DFT results

Compound	Case	Method	Remark	Shortest N–Mo bond length between adsorbate and surface [angstrom]	C-C bond length of the adsorbed species [angstrom]	Internal C-N bond length of the adsorbate [angstrom]
(CH3)3CN* on O-precovered Mo(110), 10.7 O nm⁻²	surface cell area 1.12 nm²	rev-vdW-DF2	the layer has a lower arrangement that the search missed	2.09	1.53	1.53